According to r²SCAN+rVV10, the Zn_Fe defect in monoclinic sodium hexafluoroferrate (1 in every 4 substituted) (remark: doubtful: the moment doesn't fit the electron count, so bands are partly filled on this k-mesh) has a total spin magnetic moment of the cell of 14.44 μ_B and a maximum spin magnetic moment on a single atom of 4.096 μ_B.
At the DFT-LDA level, Cd substituting for In in In2MnZr2S6 in C2/m (1 in 6) (remark: not the ground state; doubtful: the moment doesn't fit the electron count, so bands are partly filled on this k-mesh) shows a total spin magnetic moment of the cell of 14.29 μ_B and a maximum spin magnetic moment on a single atom of 4.209 μ_B.
According to r2SCAN meta-GGA, a neutral Zn vacancy (site 1 of 2) in CdHgZnSe3 in P1 (24-atom cell) (remark: doubtful: the moment doesn't fit the electron count, so bands are partly filled on this k-mesh) has a total spin magnetic moment of the cell of 0.668 μ_B and a maximum spin magnetic moment on a single atom of 0.076 μ_B.
At the HSEsol level, Br substituting for B in MnB2 in P6/mmm (1 in 16) shows a total spin magnetic moment of the cell of 0.054 μ_B and a maximum spin magnetic moment on a single atom of 3.751 μ_B.
According to DFT (PBEsol), the Si_P defect in BaMg₂P₂ in I4/mmm (1 in every 18 substituted) (remark: doubtful) has a total spin magnetic moment of the cell of 0.248 μ_B and a maximum spin magnetic moment on a single atom of 0.051 μ_B.
At the HLE16 level, a neutral Cu-on-Se antisite (site 2 of 2) in YScCu2O2Se2 in P4mm (32-atom cell) shows a total spin magnetic moment of the cell of 0.998 μ_B and a maximum spin magnetic moment on a single atom of 0.180 μ_B.
At the DFT (PBEsol) level, a vanadium substitutional on Zr in Zr₂N₂O in Immm (+3% biaxial strain in the (100) plane (indexed on the ordered cell), 25% V doping) shows a total spin magnetic moment of the cell of 1 μ_B and a maximum spin magnetic moment on a single atom of 0.899 μ_B.
At the GAM level, Tl substituting for Cd in CdAl2SnO6 in R3 (1 in 7) (remark: doubtful: the moment doesn't fit the electron count, so bands are partly filled on this k-mesh) shows a total spin magnetic moment of the cell of 0.749 μ_B and a maximum spin magnetic moment on a single atom of 0.282 μ_B.
According to r²SCAN+rVV10, the Mn_W defect (next to 6 Mo and 2 W) in W₅Mo₇ in C2/m (1 in every 15 substituted) (remark: doubtful) has a total spin magnetic moment of the cell of 2.864 μ_B.
According to r2SCAN meta-GGA, the Ag_Rh defect in HfRhNi₂ in P4/mmm (1 in every 8 substituted) (remark: doubtful: two programs disagree under PBEsol) has a total spin magnetic moment of the cell of 3.432 μ_B.
According to DFT (PBEsol), the Li_Ni defect in Cs₂Ni₃S₄ in P6₃/mmc (1 in every 12 substituted) (remark: doubtful: the moment doesn't fit the electron count, so bands are partly filled on this k-mesh) has a total spin magnetic moment of the cell of 0.834 μ_B and a maximum spin magnetic moment on a single atom of 0.224 μ_B.
At the DFT (PBEsol) level, Pb substituting for Na in NaTl2MnCl6 in I4/m (1 in 5) shows a total spin magnetic moment of the cell of 21 μ_B and a maximum spin magnetic moment on a single atom of 3.744 μ_B.
At the r²SCAN+rVV10 level, the neutral V_Br defect (site 1 of 3) in PbGe₂Br₆ in R-3m (36-site supercell) shows a total spin magnetic moment of the cell of 1 μ_B and a maximum spin magnetic moment on a single atom of 0.153 μ_B.
According to DFT (PBEsol), a neutral As vacancy (site 4 of 5) in Al8PAs5Sb2 in Cm (32-atom cell) (remark: doubtful) has a total spin magnetic moment of the cell of 0.110 μ_B and a maximum spin magnetic moment on a single atom of 0.020 μ_B.
According to DFT (PBEsol), a vanadium substitutional on Cd in cadmium cyanamide (CdCN₂) in R-3m (x_V = 25%) has a total spin magnetic moment of the cell of 2.938 μ_B and a maximum spin magnetic moment on a single atom of 2.193 μ_B.
At the HSEsol level, the Cl_O defect in a sheet of tellurium trioxide (TeO₃) (1 in every 24 substituted) (remark: doubtful) shows a total spin magnetic moment of the cell of 0.500 μ_B and a maximum spin magnetic moment on a single atom of 0.050 μ_B.